DFT results

When the reaction Si-Si + NH3 → Si-NH2 + H-Si of one molecule with one Si-Si bond in amorphous hydrogenated silicon carbide (a-SiC:H) containing 42 at.% hydrogen (Si40C44H60 model) (at one 2.47 Å bond picked for a low transition state, with the attacked Si bonded to 3 C and 1 Si, and the leaving Si to 3 C and 1 Si at angles of 101°, 110° and 119° to the bond, in the product) is calculated with r²SCAN+rVV10 (remark: the glass is a bond-switching model), the distance from the attacked Si to the leaving Si is 3.58 Å, the distance from the attacked Si to the molecule's N is 1.71 Å, the distance from the molecule's N to the transferred H is 2.15 Å and the distance from the leaving Si to the transferred H is 1.47 Å.